Computed values

Task: estimate the AM05 result for Ca2TaO3 in Immm.
Answer: average DOS within approximately ±0.2 eV of the Fermi level 0.392 states/eV per atom